First-principles data

PbMnInBr5 in #15 by r²SCAN+U+rVV10 => nearest neighbours (Mn–Br) 2.51 Å, nearest neighbours (Pb–Br) 2.93 Å, nearest neighbours (In–Br) 3.09 Å